Crystal  Space group  System  Theory  Remark  Result
Ta (elemental tantalum)  P4_2/mnm, no. 136  He in an interstitial position, most stable site, He taken from He gas  r2SCAN+rVV10 on rescaled r2SCAN geometries  not checked against measurements  solution energy without ZPE correction 3.14 eV; energy of dissolution (r2SCAN ZPVE included) 3.22 eV
bare Ag(111)  -  Cl atom (in Cl3Ti; bonded to Ti; one of 3 alike) of the adsorbed product of the step TiCl4 → TiCl3* + Cl*, coverage 0.87 per nm²  r2SCAN on r2SCAN+rVV10 geometries  the product may have lower forms  Bader charge on Cl in the ground state -0.56 e; Bader charge of Cl with the core hole (hole charge included) 0.00 e; core-hole-induced increase in the adsorbate's Bader electron count (overestimates CT) 0.68; CLS_max − CLS_min for Cl 2p3/2 over like atoms (initial state) 0.27 eV
gas-phase dissociative electron capture by [NbF5(thf)] producing [NbF5]⁻ and neutral tetrahydrofuran  -  thf: tetrahydrofuran  r2SCAN-D4//ωB97X-D3(BJ)  not checked against measurements  Eth (thermochemical, 0 K) -0.40 eV
model of the nitrided Si(001)–SiO2 interface  -  added Cl atom (bonded to 1 Si at 2.06 Å; 0.5 Å into the amorphous SiO2 from the interface) at a Si dangling bond (backed by three Si) with added Cl (charge 0; 0.4 Å into the Si from the interface) in a stack  r2SCAN ΔSCF on HSE06 geometries  atoms' shifts narrowly missed their lab check; one small model of the interface  Si-VBM-referenced Cl 2p3/2 binding energy Eb with single-line calibration to experiment 198.64 eV
interstitial Fe in organosilicate glass (SiCOH) with a methyl-to-Si ratio of 1  -  Fermi level at mid-gap  r2SCAN meta-GGA  not checked against measurements; the glass is a bond-switching model; a higher charge may be more stable  ground-state charge state 1 e
lone Ni ad-atom directly on InP(110), with no layer in between  -  -  DFT (PBEsol)  the same calculation in r2SCAN+rVV10 missed its lab check on barriers; the adatom is metastable, as it's lower once it enters or rearranges the surface; it lies within the top layers, so is no ordinary adatom  Ed (hopping, easiest direction) 0.560 eV; adatom migration barrier for hopping in the second most favourable direction 1.653 eV
OH-terminated α-quartz SiO2(0001) (9.7 geminal silanols/nm²)  -  etch step (*O)2Si(OH)2 + HF(g) + HF(g) → (*O)2SiF(OH) + HF(g) + H2O(g) (HF replacing OH, with a second HF as the proton's relay), 1.44 nm² cell  r2SCAN+rVV10  this method missed its lab check on barriers  ΔE‡ relative to the adsorbed state 0.79 eV
the aqueous cleavage of the Sc-O bond of Sc(OH)2(H2O)-OSi(OH)3 (a cluster model of a silicate of Sc) by HF with H3O⁺  -  3 further explicit waters, etchant at 1 mol/L, its parts already together, a path on which the metal first binds the new group  ωB97M-V/C-PCM//B3LYP-D4  this method missed its lab check; the metal has fewer neighbors than in many solids, so may react far more easily than its film; the metal may hold too few waters; ωB97M-V's barriers on metals are below measured ones; forms with a further bridge, which can be much lower, were left out  free energy of activation ΔG_act (25 °C, max. rise from reactants or any prior minimum) 51.2 kJ/mol; base-10 logarithm of the per-bond Eyring rate in s⁻¹ at 25 °C and a pre-associated etchant concentration of 1 mol L⁻¹ 3.8
gas-phase dissociative ionization e⁻ + Co(CO)(NO)(PMe3) → Co(CO)(PMe3)⁺ + NO + 2 e⁻  -  -  PBE0-D3(BJ)//ωB97X-D3(BJ)  not checked against measurements  Eth (thermochemical, 0 K) 7.47 eV
perovskite BaTiO3  -  (001) film clamped to the lattice of LaNiO3, space group P4mm  r2SCAN+rVV10  not checked against measurements  oxygen character of the valence-band-edge states 1; titanium character of the conduction-band-edge states 0.97
a-Si3N4 surface model with NH2 and NH terminations (areal densities of 4.3 and 4.3 nm⁻², respectively)  -  band of the antisymmetric N-H stretch of NH2 bonded to Si (the higher in wavenumber of 2 such; one mode per cell) at the reacting site before the step N-H* + Hf(NMe2)4 → N-Hf(NMe2)3* + HNMe2, 1.2 nm² cell  rev-vdW-DF2  such values missed their lab check in r2SCAN+rVV10; one small patch, and a learned potential made the glass  harm. freq. 3500 cm⁻¹
monoclinic hafnium dioxide  P2_1/c, no. 14  Se dopant on an O site, charge +1, spin 1/2, on the O site with 3 Hf at a mean 2.08 Å, about C1 symmetry, nucleus: O with 3 Hf at 2.05 to 2.25 Å, 2.44 Å from the atom with the most spin  HSE06 hybrid DFT  this charge is never the stable one  smallest-magnitude principal value of the ¹⁷O hyperfine tensor -9.11 MHz; principal component of A(¹⁷O) with the second-largest magnitude -9.79 MHz; principal component of A(¹⁷O) with the largest absolute value -115 MHz; core spin-polarisation contribution to A_iso(¹⁷O) 30.2 MHz
amorphous In-Ga-Zn oxide (In:Ga:Zn = 3:1:2)  -  Zn atom (bonded to 5 O; 3.92 Å from the defect) at an O vacancy (charge +2; the missing O was bonded to 2 In and 1 Zn; nearest metals Zn at 2.2 Å, In at 2.6 Å, In at 2.6 Å, Zn at 2.9 Å and In at 3.1 Å)  r2SCAN meta-GGA  not checked against measurements; a learned potential made the glass; without the cell's charged background, about 0.2 eV higher per unit of positive charge; with the core hole its sign may differ  Zn 1s BE shift (initial state only) vs. mean Zn BE of the defect-free film -0.20 eV; ΔEB(Zn 1s, initial state) with respect to the same site in the defect-free cell 0.22 eV
NbAs (niobium monoarsenide)  I4_1md, no. 109  self-supporting film (orientation (001), thickness 4.12 nm), 28 atomic layers, unlike faces with the top one Nb-terminated, 300 K, current along the more conductive in-plane <100> axis, by projection on atomic spheres  r2SCAN meta-GGA  magnetic here, unlike the bulk, perhaps spuriously; very sensitive to the Fermi level  layer-resolved ballistic conductance fraction (layer 7 from the top, Nb plane) 4.6 %; layer-resolved ballistic conductance fraction (layer 8 from the top, As plane) 0.4 %; layer-resolved ballistic conductance fraction (layer 9 from the top, Nb plane) 2.9 %; layer-resolved ballistic conductance fraction (layer 10 from the top, As plane) 0.4 %; layer-resolved ballistic conductance fraction (layer 11 from the top, Nb plane) 2.8 %; layer-resolved ballistic conductance fraction (layer 12 from the top, As plane) 0.4 %
CH3O on CH2CHCH2-precovered Rh(211) (2.8 CH2CHCH2/nm²)  -  1.07 nm² cell  RPBE//rev-vdW-DF2  the same calculation in rev-vdW-DF2 missed its lab check on clean surfaces  ΔE_form with CH4, H2O and H2 gases as the energy reference 1.71 eV; change in E_ads with respect to the pristine surface (positive = less strongly bound) 0.60 eV
CaF2  Fm-3m  vacancy of F next to a vacancy of F, in its lowest form at each charge  r2SCAN meta-GGA  not checked against measurements  (+1/0) level relative to the valence band maximum 6.31 eV; pressure coefficient of the (+1/0) charge transition level with respect to the valence band edge 5 meV/GPa; pressure coefficient of EC − ε(+1/0) 62 meV/GPa
(0001) face of ruthenium with 25% of its hcp hollows filled by oxygen in a 2×2 superstructure  -  C atom (bonded to 3 H and N; one of 8 alike) of intact adsorbed Zr(NMe2)4, coverage 0.99 per nm²  r2SCAN ΔSCF on r2SCAN+rVV10 geometries  not checked against measurements  core-level C 1s binding-energy shift (relative to C bonded to 3 H and N in gaseous Zr(NMe2)4, a mean over 8 such atoms, after adding the adsorbate-free surface's work function) -1.06 eV; initial-state part of the C 1s shift (relative to C bonded to 3 H and N in gaseous Zr(NMe2)4, a mean over 8 such atoms, after adding the adsorbate-free surface's work function) 1.11 eV; final-state (screening) part of the C 1s shift (relative to C bonded to 3 H and N in gaseous Zr(NMe2)4, a mean over 8 such atoms, after adding the adsorbate-free surface's work function) -2.17 eV
unfunctionalized RuO2(110)  -  ordered monolayer of the sulfonic acid C8H18O3S (R-SO3H → RSO3* + H*, R = octyl, H* on a surface anion), 2.55 molecules per nm², 1 per cell  rev-vdW-DF2  not checked against measurements; r2SCAN+rVV10's magnetism here may be an artefact  substrate work function before coating 5.68 eV
CH3NH2* on Al-terminated Ni2Al3(10-11)  -  -  detailed balance with unit sticking on optB88-vdW//rev-vdW-DF2  the same calculation in rev-vdW-DF2 missed its lab check on binding energies  log10 k_des (s⁻¹) at 200 °C 3.4; log10 k_des (s⁻¹) at 300 °C 5.6; log10 k_des (s⁻¹) at 400 °C 7.1
a Ge dangling bond (backed by two Si and one Ge) near the interface of SiO2 on relaxed Si0.25Ge0.75(001)  -  0.9 Å into the Si0.25Ge0.75 from interface 1, total charge -1, reaction: Ge-H + H in a bond of the channel → bare Ge + H2  r2SCAN meta-GGA  one path at one site in one model; the bonds that change differ from those named; only H's modes are counted; the same calculation in HSE06 missed its lab check  ΔE_ZPE‡ (forward, H) -0.056 eV; ZPE correction to the forward barrier (D) -0.040 eV; zero-point shift of the backward barrier, protium 0.012 eV; zero-point contribution to the barrier of the back reaction with deuterium 0.008 eV; ΔE_ZPE (reaction, H) -0.068 eV; ZPE correction to ΔE_rxn with D in place of H -0.048 eV
aqueous-phase reaction of the HF2⁻ anion with the cyclic silicon nitride cluster SiF2NH(SiH2NH)3 that breaks the Si–N bond of SiF2-NH  -  3 further explicit waters, etchant at 1 mol/L, associative path  ωB97M-V/SMD//B3LYP-D4  this method missed its lab check  Eel(reactant complex) − Eel(separated reactants) -39.5 kJ/mol; TS1 electronic energy relative to the free reactants (Si-F bond forms) -34.7 kJ/mol; electronic energy change from the separated reactants to the first intermediate (adduct) -76.7 kJ/mol; electronic energy change from the isolated reactants to transition state 2 (2 transfers of hydrogen) -54.5 kJ/mol; electronic energy change on forming the second intermediate (an adduct) from the isolated reactants -89.0 kJ/mol; electronic energy of INT3 (adduct) relative to the separated reactants -79.1 kJ/mol
sapphire (aluminium oxide)  -  C dopant on an Al site complexed with a Ca dopant on an Al site, charge -3, spin 1/2, about C1 symmetry, nucleus: O with 3 Al at 1.75 to 1.83 Å, 2.4 Å from the atom with the most spin  HSE06 hybrid DFT  -  ¹⁷O isotropic hyperfine coupling constant -53.1 MHz; ¹⁷O anisotropic hfi parameter (A∥ − a)/2 -10.1 MHz; eQV_zz/h at the ¹⁷O nucleus 3.46 MHz; quadrupole asymmetry parameter 0.58; local spin population from Voronoi analysis 0.062 electrons; s-orbital spin population in the atom's PAW sphere 0.006 electrons
near-interface Hf-O bond (regular, non-defective) in the HfO2/Ge(001) stack  -  1.8 Å into the amorphous HfO2 from interface 1, the upper (001) face of Ge against HfO2, total charge 0, reaction: among the atoms of Hf-O + H2O, a step that breaks Ge-Ge, O-Hf, O-Hf, Hf-O and O-H and forms Ge-O, Hf-O, Hf-O and O-H  HISS  one path at one site in one model; a more direct path may be much lower; an end point may not be fully relaxed; r2SCAN's zero-point terms may not suit the hybrids; not checked against measurements  transition-state energy relative to the isolated neutral site and gas-phase H2O 0.94 eV
beta-gallia  C2/m, no. 12  Al dopant on a Ga site complexed with a Be dopant on a Ga site, charge 0, spin 1/2, on the Ga site with 4 O at a mean 1.84 Å and the Ga site with 6 O at a mean 2.00 Å, about C1 symmetry, nucleus: Ga with 6 O at 1.92 to 2.08 Å, 2.08 Å from the atom with the most spin, the higher in isotropic coupling's size of 2 such  r2SCAN on HSE06 geometries  -  ⁶⁹Ga quadrupolar coupling constant CQ 17.5 MHz; local spin population from Voronoi analysis -0.007 electrons